We ran r2SCAN+rVV10 on the band of the bend of OH bonded to Si (the higher in wavenumber of 2 such; one mode per cell) at the reacting site after the step Hf-O-H* + InMe3 → Hf-O-InMe2* + CH4 (earlier: HfCl4 binds at O-H and loses Cl as HCl, then H2O replaces the grafted group's Cl with OH, releasing HCl (three times)) on α-cristobalite SiO2(101) with 4.9 single silanols per nm² (1.6 nm² cell) (remark: such values missed their lab check in r2SCAN+rVV10; the product may have lower forms) and found that its harm. freq. is 1069 1/cm and its harmonic wavenumber after deuteration (H → D) is 788 1/cm.